Simulation summary

LaHTe (P-6m2, hexagonal)
functional: r2SCAN
electron DOS effective mass: 0.37 m0
effective conduction band density of states (300 K): 5.7e+18 cm⁻³
energy separation to the next conduction band: 1.16 eV
mh*: 0.63 m0
hole density-of-states effective mass: 0.80 m0
effective density of states in the valence band at room temperature: 1.8e+19 cm⁻³

holmium(III) hydroxide (P6_3/m, hexagonal)
functional: r2SCAN
average Ho Bader charge: 2.27 e
average O Bader charge: -1.30 e
average H Bader charge: 0.55 e

BiAgP2O7 (P2_1/c, monoclinic)
functional: r2SCAN
theoretical electronic band gap: 3.59 eV

InSbS4 (P2/m, monoclinic)
functional: r²SCAN+rVV10
5s orbital population per In atom (occupied states): 0.9
VBM-referenced center of mass of the occupied In 5s partial DOS: -6.03 eV
5p orbital population per In atom (occupied states): 1.6
5s orbital population per Sb atom (occupied states): 1.4
VBM-referenced center of mass of the occupied Sb 5s partial DOS: -10.12 eV
5p orbital population per Sb atom (occupied states): 2.5

intermetallic MgAg2In (P4/mmm, tetragonal)
functional: r2SCAN
enthalpy of formation: -0.13 eV per atom

SrPdGe2 (strontium palladium germanide) (R-3m, rhombohedral)
functional: r2SCAN
electric field gradient Vzz at Sr: 0.80 ×10²¹ V/m²
EFG asymmetry parameter η at the Sr site: 0.00
absolute value of the nuclear quadrupole coupling constant of strontium: 5.90 MHz
highest ν_NQR(Sr): 0.984 MHz
electric field gradient Vzz at Pd: 4.48 ×10²¹ V/m²
EFG asymmetry parameter η at the Pd site: 0.00

FrAsTeO6 (P312, trigonal)
functional: r2SCAN
theoretical smallest direct gap: 3.87 eV
bandgap calculated with spin–orbit coupling (SOC): 3.51 eV
theoretical SOC-corrected minimum direct gap: 3.85 eV

intermetallic Ni2Pd (Immm, orthorhombic)
functional: r2SCAN
log-log slope of magnetic moment versus volume: 0.58
modulus of hydrostatic compression: 199 GPa

K3PaSn2S6 (potassium protactinium tin sulfide) (C2/m, monoclinic)
functional: r²SCAN + SOC
spin splitting of the valence band: 0.00 meV
spin-splitting parameter α of the valence band: 0.00 eV Å
conduction-band spin splitting: 0.00 meV
CB spin-splitting coefficient α: 0.00 eV Å

intermetallic LaScSn6 (P4/mmm, tetragonal)
functional: r2SCAN
distance between the nearest scandium and tin atoms: 3.21 Å
closest Sn–Sn contact distance: 3.21 Å
distance between the nearest lanthanum and tin atoms: 3.36 Å

Sr8Ga16S31 (strontium gallium sulfide) (P1, triclinic)
functional: r2SCAN
4s orbital population per Ga atom (occupied states): 1.0
VBM-referenced center of mass of the occupied Ga 4s partial DOS: -7.55 eV
4p orbital population per Ga atom (occupied states): 1.7
3p orbital population per S atom (occupied states): 4.8
VBM-referenced center of mass of the occupied S 3p partial DOS: -2.50 eV

CaMnPdAs2 (I-4m2)
functional: r2SCAN
resistivity × MFP, worst axis: 21.9 ×10⁻¹⁶ Ω m²
spin polarization of the current: 47 %